Calculations on SnTe (space group Pnma) with r2SCAN yield a crystallographic density Dx of 6.198 g/cm³, a nearest-neighbor distance averaged over all atoms of 2.976 Å, a cell parameter a of 8.999 Å, a b-axis lattice constant of 4.429 Å, a lattice parameter c of 6.622 Å and a shortest interatomic distance involving Sn of 2.976 Å. In experiments on SnTe (Fm-3m), the density is 6.45 g/cm³ (298 K).
With rev-vdW-DF2, we obtain for TaV3S2Se4Te2 (space group P3m1) a magnetization M of 0.2 Bohr magnetons per atom.
With vdW-DF-C09, we obtain for Ir3CuN (space group Pm-3m) a volume per atom of 13 Å³ per atom.
Calculations on LaRuCoSi2 (space group I-4m2) with r2SCAN yield an electronic density of states near the Fermi level (within about 0.2 eV) of 0.506 states/eV per atom.
Calculations on MnTlAgTe2 (space group F222) with HSE06 yield a maximum distance from Te to its first-shell neighbors of 2.829 Å.
With PBEsol, we obtain for TiWN (space group P4/nmm) (remark: without LO-TO splitting) an ω_max(Γ) of 656 1/cm.
Calculations on VMo3Se4Te4 (space group Pm) with LDA (remark: doubtful: it includes the strain energy of another functional's geometry) yield a ΔHf of -0.5 eV per atom.
With PBEsol+D3, we obtain for ZnBa2AsSb (space group Cmc2_1) a CBM effective mass of 0.49 m_e.
Calculations on Ca2OSe (space group P4/nmm) with PBEsol yield a volume per atom of 20 Å³ per atom.
Calculations on AlCu5Ru (space group R3m) with HSE06 yield a ΔHf of 0.1 eV per atom.
Calculations on CoIr9Ru2 (space group P4/mmm) (+2.4% (001) biaxial strain, out-of-plane dimension fixed) with MS1 (remark: doubtful) yield a highest spin moment of any atom of 1.834 Bohr magnetons.
Calculations on PdRh5Fe2 (space group I4/mmm) with PBEsol yield a ΔHf of 0.0 eV per atom.
Calculations on Au3PdNaC6N6 (space group P312) (at p = 8 GPa) with r2SCAN yield a dilatation ΔV/V of -16.70 %.
With EAM (force field), we obtain for Zr8Co6PdPt (space group P2/m) a B0 of 137 GPa.
Calculations on Ni2ZnLu2 (space group Immm) (-4.5% strain along the [100] axis, no transverse cell relaxation) with HISS yield a calculated bandgap energy of 0.0 eV.
With HSE03, we obtain for GaIn2Mg3Ba3 (space group P-62m) (under biaxial strain of +3% in the (11-20) plane) an electronic density of states near the Fermi level (within about 0.2 eV) of 0.824 states/eV per atom and an average in-plane normal stress (+ tensile, − compressive) of 1.199 GPa.
With PET-OMat-S (machine-learned potential), we obtain for Bi2Hf6As (space group P-62m) an elastic tensor component C44 of 59.64 GPa, an isotropic Poisson ratio (VRH) of 0.380, a longitudinal acoustic velocity (polycrystalline average) of 3.290 km s⁻¹, a transverse sound velocity vt of the polycrystalline aggregate of 1.447 km s⁻¹ and a Debye characteristic temperature from elastic data of 173.5 K.
Calculations on PtHf3S4Te4 (space group R3m) (using the Re3PtS4Te4 cell parameters) with r2SCAN yield a nearest-neighbor distance averaged over all atoms of 2.540 Å and an average of the 3 shortest interatomic distances from the Hf site of 2.451 Å.
Calculations on Mn6Mo2VSi3 (space group C2/m) with HSE06 yield an electronic density of states near the Fermi level (within about 0.4 eV) of 0.526 states/eV per atom.
Calculations on Sc4Ba3O9 (space group R-3) (under biaxial strain of -1% in the (0001) plane) with r2SCAN yield a volume per atom of 14 Å³ per atom.
Calculations on XeC2O4F2 (space group C2/m) (at p = 3 GPa) with r2SCAN+D3(BJ) yield a volume per atom of 14 Å³ per atom.
With PBEsol, we obtain for Zn2HgCdS4 (space group I-42m) a ΔHf of -0.6 eV per atom.
Calculations on MoSi2-type AlCr2 (uniaxial strain ∥ [100]: -2%) with HSE06 yield a calculated bandgap energy of 0.0 eV.
Calculations on SnMg2O4 (space group C2/m) (uniaxial strain ∥ [100]: +0.75%) with PET-OMat-S (machine-learned potential) yield a volume per atom of 12 Å³ per atom.
Calculations on MoFeY2CSi2 (space group Cm) with HSE06 yield a ΔHf of -0.4 eV per atom.
With rVV10, we obtain for C2CuN2Se2 (space group C2/m) a volume per atom of 18 Å³ per atom.
With r2SCAN+D3(BJ), we obtain for Al9Tl3N2 (space group P-3m1) a calculated bandgap energy of 0.0 eV.
With PET-OMat-S (machine-learned potential), we obtain for In4LiY5 (space group P4/mmm) a lowest zone-centre optic mode frequency (negative when imaginary) of 39.97 1/cm.
Calculations on PtIrGe2Si2 (space group R-3m) (+2.4% (0001) biaxial strain, out-of-plane dimension fixed) with MACE-MPA-0 (machine-learned potential) yield a strain-induced change in total energy of 18.51 meV atom⁻¹ and an average in-plane normal stress (+ tensile, − compressive) of 6.851 GPa.
Calculations on ScAgS2O8 (space group C2/m) with HSE06 yield a 589 nm reflectivity of 5.958 %, an index of refraction n for 589 nm light of 1.646, a 589 nm extinction coefficient of 0.000, an index of refraction n for 193 nm light of 1.963 and a 193 nm extinction coefficient of 0.126.
Calculations on Mo3SnS2Te6 (space group P3m1) with HSE06 (remark: doubtful: it includes the strain energy of another functional's geometry) yield a ΔHf of -0.3 eV per atom.
With LDA, we obtain for PtCoRhTa (space group Pmmm) (uniaxial strain ∥ [001]: +1%) a volume per atom of 14 Å³ per atom.